Simulation summary

Ta2NiGe (space group P-1, No. 2); r2SCAN meta-GGA; field gradient Vzz (Ni) 3.00 ×10²¹ V/m²; field gradient's asymmetry (Ni) 0.57; quadrupole coupling size (Ni) 11.8 MHz; highest NQR line (Ni) 6.19 MHz; field gradient Vzz (Ge) 9.50 ×10²¹ V/m²; field gradient's asymmetry (Ge) 0.31
Sr2PbF6 (space group Immm); r2SCAN meta-GGA; distance to the next valence band 1.63 eV